ωB97X-D3(BJ) predicts that gaseous WCl5(NMe3) (name: pentachloro(trimethylamine)tungsten) has a largest Cl-W-N angle of 176 degrees.